1. amorphous In-Zn oxide (In:Zn = 1:3), Zn atom (neighbours O at 1.88, 1.95 and 2.03 Å; nearest metal Zn at 2.69 Å; 1.72 Å from the defect) with the most spin in its sphere at an O vacancy (charge +1; the missing O was bonded to 4 Zn; nearest metals Zn at 1.7 Å, Zn at 2.0 Å, Zn at 2.4 Å, Zn at 2.5 Å and Zn at 3.4 Å): LAK on r2SCAN geometries (remark: a learned potential made the glass; this form is never the stable one in HSE06) spin-up minus spin-down s-electron count in the atomic PAW sphere 0.055 electrons, on-site p spin magnetisation within the PAW radius 0.064 electrons, d spin density integrated over the atom's PAW sphere 0.000 electrons
2. interstitial Ru impurity in a-Si:H with hydrogen concentration of 10 at.%, charge +2, mean over cells' lowest sites: r2SCAN (remark: this method missed its lab check; a learned potential made the glass; charge or spin leaves the guest in some cells) dNN of Ru 2.08 Å
3. a-Al2O3 (7.2 OH/nm²), Mo(CO)6 adsorbed on a full inhibitor layer of 2,2,6,6-tetramethyl-3,5-heptanedione (enol) (bound by Hthd + OH* → C11H19O2* + H2O; 1.8 per nm²), less one molecule per cell,, 1.11 nm² cell: ωB97M-V//r2SCAN+rVV10 (remark: not checked against measurements; one patch of a glass that a learned potential made; the slab has a lower form) adsorption energy of the intact molecule, negative when bound -0.80 eV
4. elemental silicon-I, point defect Au_Si: DD-RSH-CAM (remark: spin-orbit coupling matters here, and is left out; less sure for a partly filled d or f shell) (+/0) thermodynamic transition level above the valence band edge 0.37 eV, (+/0) thermodynamic transition level below the conduction band edge 0.72 eV, (0/-) thermodynamic transition level above the valence band edge 0.73 eV, (0/-) thermodynamic transition level below the conduction band edge 0.35 eV; vs experimental value: Si (Fd-3m): defect level above the valence band = 0.35 eV (for Au, donor), defect level below the conduction band = 0.83 eV (for Au, donor), defect level above the valence band = 0.61 eV (for Au, acceptor, substitutional), defect level below the conduction band = 0.55 eV (for Au, acceptor level)